First-principles data

At the HSE06 level, the (11-20) surface of Al2WO6 (space group P-31m) (9.5 Å film) shows a nearest-neighbor distance averaged over all atoms of 1.800 Å, an extent of the slab's atomic coordinates along the surface normal of 9.068 Å and a shortest interatomic distance of 1.706 Å.

At the r2SCAN level, the (11-20) surface of HgGaSbTe (space group R3m) (8.9 Å film) shows a nearest-neighbor distance averaged over all atoms of 2.664 Å, an extent of the slab's atomic coordinates along the surface normal of 7.386 Å and a shortest interatomic distance of 2.598 Å.

At the PBEsol level, the (100) surface plane of Pt$_{7}$Sn$_{3}$ (space group #12) (15.2-Å-thick slab) shows a nearest-neighbor distance averaged over all atoms of 2.713 Å, an extent of the slab's atomic coordinates along the surface normal of 13.44 Å and a shortest interatomic distance of 2.684 Å.

At the PBEsol level, the (100) surface plane of Fe$_{8}$Si (space group #139) (10.9-Å-thick slab) (remark: doubtful) shows a nearest-neighbor distance averaged over all atoms of 2.373 Å, an extent of the slab's atomic coordinates along the surface normal of 9.788 Å and a shortest interatomic distance of 2.308 Å.

At the r2SCAN level, the (001) surface plane of Zr$_{4}$CuSe$_{4}$S$_{4}$ (space group #216) (5.2-Å-thick slab) shows a nearest-neighbor distance averaged over all atoms of 2.458 Å, an extent of the slab's atomic coordinates along the surface normal of 3.049 Å and a shortest interatomic distance of 2.354 Å.

According to rev-vdW-DF2, a sheet of 2H-VS2 (space group P63/mmc) (1 layer) has a nearest-neighbor distance averaged over all atoms of 2.353 Å, a thickness between the outermost atoms of 2.977 Å and a cell parameter a of 3.156 Å.

According to HSE06, the (100) surface plane of Mg$_{2}$C$_{3}$ (space group #12) (18.6-Å-thick slab) has a nearest-neighbor distance averaged over all atoms of 1.687 Å, an extent of the slab's atomic coordinates along the surface normal of 18.30 Å and a shortest interatomic distance of 1.315 Å.

According to r2SCAN, the (100) surface plane of Ir$_{4}$Pt$_{5}$ (space group #139) (4.1-Å-thick slab) has a nearest-neighbor distance averaged over all atoms of 2.626 Å, an extent of the slab's atomic coordinates along the surface normal of 2.703 Å and a shortest interatomic distance of 2.470 Å.

At the r2SCAN level, the (010) surface plane of IrCoNiAl$_{3}$ (space group #38) (8.2-Å-thick slab) shows a nearest-neighbor distance averaged over all atoms of 2.467 Å, an extent of the slab's atomic coordinates along the surface normal of 6.322 Å and a shortest interatomic distance of 2.419 Å.

According to HSE06, the (11-20) surface plane of LiCaGaF$_{6}$ (space group #149) (7.6-Å-thick slab) has a nearest-neighbor distance averaged over all atoms of 1.877 Å, an extent of the slab's atomic coordinates along the surface normal of 7.027 Å and a shortest interatomic distance of 1.747 Å.

According to HSE06, the (100) surface plane of orthorhombic CaPbO$_{3}$ (5.9-Å-thick slab) has a nearest-neighbor distance averaged over all atoms of 2.109 Å, an extent of the slab's atomic coordinates along the surface normal of 4.881 Å and a shortest interatomic distance of 2.018 Å.

At the HSE06 level, the (010) surface plane of GaAl$_{2}$As$_{2}$Sb (space group #44) (6.2-Å-thick slab) shows a nearest-neighbor distance averaged over all atoms of 2.488 Å, an extent of the slab's atomic coordinates along the surface normal of 4.578 Å and a shortest interatomic distance of 2.446 Å.